Computed values

Task: estimate the SevenNet-l3i5 (machine-learned potential) result for a neutral C interstitial in Mg2BiO4 in I41/amd (28-atom cell, from the pure elements).
Answer: E_form -0.2 eV

Q: What does PET-OMat-S (machine-learned potential) give for neutral V_Pt (site 3 of 4) in NbPt9Zn2 in P4/mmm, tetragonal (24-atom host supercell, chemical potentials taken from the elemental phases)?
A: The E_form is 1.5 eV.